Computed values

alpha-Zr [P63/mmc], Nb substituting for Zr, 1 in 36 by LDA -> lattice constant a 3.144 Å, lattice constant c 5.074 Å, mean distance from the doped site to its 12 nearest neighbours 3.097 Å, change in volume per atom -0.642 %
Ru2GeSi [P2_1, monoclinic] by PBEsol -> lattice constant a 4.757 Å, lattice constant b 4.764 Å, lattice constant c 4.771 Å, density 9.302 g/cm³, mean distance to the nearest neighbour 2.416 Å, β of the conventional cell 90.89 °